Simulation summary

the gas-phase protolysis Sn(NH2)2Cl2 + NH3 → Sn(NH2)3Cl + HCl; collision-limit rate theory on ωB97M-V//ωB97X-D3(BJ) (remark: this method missed its lab check on rates; no saddle was found, and the real rate may be far lower); log₁₀ of an upper limit to the reaction efficiency per collision at 100 °C in the high-pressure limit -11.6; log₁₀ of an upper limit to the reaction efficiency per collision at 200 °C in the high-pressure limit -9.2; log₁₀ of an upper limit to the reaction efficiency per collision at 300 °C in the high-pressure limit -7.7; log₁₀ of an upper limit to the reaction efficiency per collision at 400 °C in the high-pressure limit -6.5
gas-phase protolysis Ir(acac)(CO)2 + (CH3)3CNH2 → Ir((CH3)3CNH)(CO)2 + Hacac, Hacac: acetylacetone (enol), acac: acetylacetonate; collision-limit rate theory on ωB97M-V//ωB97X-D3(BJ) (remark: this method missed its lab check on rates; no saddle was found, and the real rate may be far lower); log₁₀ of an upper limit to the reaction efficiency per collision at 100 °C in the high-pressure limit -17.0; log₁₀ of an upper limit to the reaction efficiency per collision at 200 °C in the high-pressure limit -13.2; log₁₀ of an upper limit to the reaction efficiency per collision at 300 °C in the high-pressure limit -10.8; log₁₀ of an upper limit to the reaction efficiency per collision at 400 °C in the high-pressure limit -9.1